DFT results

| formula | space group | functional | remark | result | measured |
|---|---|---|---|---|---|
| spinel Sn3N4 | Fd-3m | PBE | doubtful | isotropic shear modulus μ (Hill approximation) 81.18 GPa; Hill-averaged Young's modulus 204.0 GPa; elastic stiffness c11 210.5 GPa; elastic stiffness c12 104.3 GPa; elastic stiffness c44 107.9 GPa; ν_H 0.257 | shear modulus = 64 GPa (γ, spinel, nanoindentation) |
| AlGa2N4Sb | P-42m | PBEsol | - | average DOS within approximately ±0.2 eV of the Fermi level 0.279 states/eV per atom | - |